Simulation summary

With r2SCAN, we obtain for Zr₃Ta₅N₆ (C2/m, no. 12) a volume of 12.5 Å³ per atom. With PBEsol, we obtain for BaAgCl₆ (C2/m, no. 12) a density of states within about 0.2 eV of the Fermi level of 0.339 states/eV per atom. With r2SCAN+rVV10, we obtain for TiTe3 (P21/m) (remark: doubtful: it includes the strain energy of another functional's geometry) an energy of formation of -0.58 eV per atom. Calculations on Mn₄FePtNi₄ (P4mm, no. 99) with HISS yield a calculated band gap of 0.00 eV.